optB88-vdW gives aniline adsorbed on bare C54-TiSi2(001) (molecular adsorption, coverage 0.64 nm⁻²) (remark: not checked against measurements; the thin slab distorts; the surface is metastable, as it has a lower form; a bond of the surface opens) an adsorption energy (negative if bound) of -1.87 eV.
HSE06-D3//r2SCAN+rVV10 gives 1,2,4-triazole adsorbed on bare Cu2O(111) (coverage 0.81 per nm², intact) an adsorption energy (negative if bound) of -2.06 eV.